Computed values

Within DFT-LDA, SrAg2Se2 (I4/mmm) is found to have an E_form of -0.81 eV atom⁻¹.
Within DFT-LDA, PtSi2 (Fm-3m) is found to have an E_form of -0.51 eV atom⁻¹.
Ta4MoPd (P4/mmm) was studied in DFT (PBEsol), where its E_form equals -0.13 eV atom⁻¹.
Within r2SCAN meta-GGA, BaMg7O8 (P-6m2) is found to have an E_form of -2.51 eV atom⁻¹.
Within HSE06 hybrid DFT, LaLuPS (R3m) (remark: doubtful: it includes the strain energy of another functional's geometry) is found to have an E_form of -2.04 eV atom⁻¹.
Sr2RuZnO6 (I4/m) was studied in DFT (PBEsol), where its E_form equals -1.93 eV atom⁻¹.
LaPdP (I4_1md) was studied in r²SCAN+rVV10, where its E_form equals -1.42 eV atom⁻¹.
Within r2SCAN meta-GGA, WO3 (P4/nmm) is found to have an E_form of -2.30 eV atom⁻¹. Experimentally, WO3 (monoclinic, P21/c) has a formation enthalpy of -842.7 kJ/mol (298 K).
Ti4Pt4Ge3Si (Amm2) was studied in WC (remark: doubtful: it includes the strain energy of another functional's geometry), where its E_form equals -0.92 eV atom⁻¹.
Within mBEEF, Mg3Rh4Al (P4/mmm) is found to have an E_form of -0.78 eV atom⁻¹.
SrPtMg2Si (I4mm) was studied in optB88-vdW, where its E_form equals -0.68 eV atom⁻¹.
InGaSbN (P4/nmm) was studied in r2SCAN meta-GGA, where its E_form equals 0.39 eV atom⁻¹.
Rb2PdCl2FBr (Amm2) was studied in HSE06 hybrid DFT, where its E_form equals -1.70 eV atom⁻¹.
Hf2ZrS2Se4 (C2/m) was studied in HSE06+D3(BJ) (remark: doubtful: it includes the strain energy of another functional's geometry), where its E_form equals -1.64 eV atom⁻¹.
Within r2SCAN meta-GGA, AuAl2S3I (Cm) is found to have an E_form of -0.89 eV atom⁻¹.
Within PET-OMat-S (machine-learned potential), Cd6TeS5 (P1) is found to have an E_form of -0.49 eV atom⁻¹.
Ti3SeS (Cmcm) was studied in DFT (PBEsol), where its E_form equals -1.10 eV atom⁻¹.
CsTlCu2Br4 (I222) was studied in r2SCAN meta-GGA, where its E_form equals -1.00 eV atom⁻¹.
RbKS (P4/nmm) was studied in r2SCAN meta-GGA, where its E_form equals -1.21 eV atom⁻¹.
Au2In (I4/mcm) was studied in SCAN (remark: doubtful: it includes the strain energy of another functional's geometry), where its E_form equals -0.21 eV atom⁻¹.
Within MACE-MPA-0 (machine-learned potential), Ca2Al2Se5 (Ima2) is found to have an E_form of -1.30 eV atom⁻¹.
K4PdPtS4 (Cm) was studied in DFT (PBEsol), where its E_form equals -0.95 eV atom⁻¹.
Within DFT-LDA, NaRb2TlBr6 (R-3) (remark: doubtful: it includes the strain energy of another functional's geometry) is found to have an E_form of -1.47 eV atom⁻¹.
Cs2Sb2SSe3 (P1) was studied in DFT (PBEsol), where its E_form equals -0.70 eV atom⁻¹.
SrNiBr6 (R-3m) was studied in HSE06 hybrid DFT (remark: doubtful: it relaxed to a cell whose proportions differ from the given one's by over 8%), where its E_form equals -1.04 eV atom⁻¹.
MgAg2Se4 (I4_1/a) was studied in r2SCAN meta-GGA, where its E_form equals -0.33 eV atom⁻¹.
BaIr2B2 (Fddd) was studied in r2SCAN meta-GGA, where its E_form equals -0.60 eV atom⁻¹.
Hg3STeSe (Cc) was studied in DFT (PBEsol), where its E_form equals -0.18 eV atom⁻¹.
Within DFT (PBEsol), Cs3RbAg2Bi2 (Pm) is found to have an E_form of -0.31 eV atom⁻¹.
MgCdZn2Te4 (P3m1) was studied in r²SCAN+D3(BJ), where its E_form equals -0.63 eV atom⁻¹.
La4SeS3F4 (Fmm2) was studied in DFT (PBEsol), where its E_form equals -3.06 eV atom⁻¹.
VSnO4 (I4_1md) was studied in r2SCAN meta-GGA, where its E_form equals -2.20 eV atom⁻¹.